DFT results

Formula  System  Theory  Remark  Fermi contact term for ⁶⁹Ga [MHz]  Ga-69 dipolar hyperfine constant A_dip (A∥ = A_iso + 2A_dip) [MHz]
wurtzite gallium nitride  vacancy–hydrogen defect pair (V_N–Hᵢ), charge +1, spin 1/2, about Cs symmetry, nucleus: Ga with 3 N at 1.91 to 1.95 Å, with the most spin, mean of 2 alike  r2SCAN on HSE06 geometries  this charge is never the stable one; the isotropic part lacks core polarization; in a test radical the isotropic part was over 25% off the all-electron value  813  53.5